Q: What does DFT-r2SCAN give for an interstitial oxygen impurity at the (011) twin interface in C54 TiSi2 (coverage of 0.88 solute atoms per nm², with c the longest axis and a the shortest) (remark: not checked against measurements)?
A: The energy of segregation from the same kind of site in bulk TiSi2 to the most stable site (negative if bound) is -0.79 eV.